First-principles data

r²SCAN+U fit to orders gives Mo2MgO4 (Fd-3m) (transition: Néel) a mean-field Néel temperature by the fit to orders of 424 K and a Curie-Weiss temperature by the fit to orders of -1265 K.